| Crystal | Space group | Theory | Theoretical min. direct gap [eV] | ρ [g/cc] | E_hull (compound itself excluded from the hull) [meV/atom] |
|---|---|---|---|---|---|
| SrZnAsF | P4/nmm | HSE06 hybrid DFT | 1.50 | 5.28 | -4 |